Calculated properties

3C-SiC (F-43m), In on Si's site, charge -1, no free-carrier scattering, 1e20 defects/cm³ / r²SCAN + T-matrix and Boltzmann transport (remark: this method missed its lab check on dopants that give free carriers; the defect's scattering is probably a little low; may not be converged in the phonon mesh) / lattice contribution to thermal conductivity at 300 K including boundary scattering with L_b = 20 nm 30.8 W/m-K / lattice contribution to thermal conductivity at 300 K including boundary scattering with L_b = 100 nm 68.3 W/m-K / lattice contribution to thermal conductivity at 300 K including boundary scattering with L_b = 1000 nm 108 W/m-K